Computed values

Calculations on a vacancy–In defect pair (VTa–InTa) in θ-TaN (P6̄m2) (in the lowest form on its migration path) with GGA-PBEsol (remark: a rival form or path lies close; not checked against measurements) yield a relaxation volume of 0.3 Å³.
Calculations on off-center substitutional C at the Si site in Pt₂Si (I4/mmm) with r²SCAN yield a relaxation volume (216-site supercell) of -2.9 Å³, a distance from the defect atom to the nearest Pt atom of 1.99 Å, a displacement of the C defect atom from the center of its site of 0.75 Å and a Bader charge of the C defect atom of -0.37 e.